Calculated properties

Q: What does r2SCAN+U give for triclinic O7 P2 V1 in P1̄?
A: The density is 2.97 g/cm³ and the energy above competing phases is -13 meV/atom.

Task: estimate the DFT-r2SCAN result for ZrFeGe2 in Pbam.
Answer: bulk modulus 132 GPa

Task: estimate the DFT-r2SCAN result for monoclinic Co1 Pt2 in C2/m.
Answer: density 17.59 g/cm³, energy above competing phases 60 meV/atom, cohesive energy 5.46 eV/atom and states at Fermi level 0.75 per eV per atom

Q: What does DFT-r2SCAN give for orthorhombic Al6 Ru5 in Immm?
A: The formation energy is -0.63 eV per atom.

Q: What does r2SCAN+rVV10 give for tetragonal Cs1 Ga1 Te2 in I4/mcm?
A: The bulk modulus is 21 GPa.

Q: What does r2SCAN+rVV10 give for tetragonal Ag1 Ga1 Mg2 Te4 in I4̄2m?
A: The volume is 31.8 Å³ per atom.

Task: estimate the DFT-HSE06 result for trigonal Hg1 Mo2 Te4 in P3̄m1.
Answer: calculated least direct gap 1.26 eV

Task: estimate the DFT-HSE06 result for tetragonal Cu1 Li1 S4 Si1 Zn1 in I4̄.
Answer: volume 18.9 Å³ per atom